Formula & Space group & Case & expt. & Method & Remark & Result \\
\hline
Ag2Sn3Se8 & C2/m & (110) surface, 13.0 Å film & - & hybrid DFT (HSE06) & - & theoretical direct band gap 1.329 eV \\
α-Cr & - & (311) surface, thickness t = 11.5 Å & Cr (Im-3m): work function 4.5 eV (in vacuum) & DFT (LDA) & - & workfunction 4.35 eV \\
Sc$_4$TiAs$_5$ & I4/m & neutral arsenic vacancy (next to 5 Sc and 1 Ti), relative to the pure elements, supercell of 40 atoms & - & optB86b-vdW & doubtful: it includes the strain energy of another functional's geometry & E$_{form}$ 3.26 eV \\
AgSnMnTe$_3$ & - & (001)-cut slab, thickness ≈ 9 Å, indices referred to the ordered cell, S substituted for the outermost Te & - & hybrid DFT (HSE06) & - & largest local magnetic moment (spin contribution) 4.306 μB \\
Cu$_5$Ge & C2/m & - & - & DFT-PBEsol & - & Debye characteristic temperature from elastic data 328.0 K \\
beta-RbCO$_2$ & - & fluorine incorporated on the oxygen sublattice (site 1 of 2), 1 in every 16 substituted & - & HSE12s & - & theoretical maximum gap around the Fermi energy 2.776 eV; theoretical ε(lowest unoccupied) − ε(highest occupied) 2.159 eV; net magnetic moment of the simulation cell (spin only) 1 μB; largest local magnetic moment (spin contribution) 0.243 μB \\
Hf3NbV8 & Cm & neutral H interstitial, 36-atom cell & - & DFT-PBEsol & doubtful: it relaxed to a cell whose proportions differ from the given one's by over 8% & near-Fermi-level density of states (DOS, window half-width ≈ 0.4 eV) 1.591 states/eV per atom \\
Ti$_2$Mo$_3$ & C2/m & - & - & DFT-PBEsol & - & volume 15.4 Å³ per atom \\
Nd$_2$CN$_2$O$_2$ & P$\bar{3}$m1 & - & - & DFT (r2SCAN) & - & volume 15.4 Å³ per atom \\
Sr$_3$La$_3$ScSe$_8$ & R$\bar{3}$m & neutral lanthanum vacancy, relative to the pure elements, supercell of 30 atoms & - & OFR2 & doubtful: it includes the strain energy of another functional's geometry & E$_{form}$ 2.88 eV \\
In$_3$AlN$_2$As$_2$ & Cm & (010) surface, thickness t = 3.6 Å & - & PET-MAD-S 1.6 (machine-learned potential) & - & γ$_{surf}$ 0.38 J/m² \\
Ta$_2$O$_5$ & Cmmm & magnesium incorporated on the tantalum sublattice, 1 in every 8 substituted & - & DFT (r2SCAN) & doubtful & substitution energy 8.01 eV \\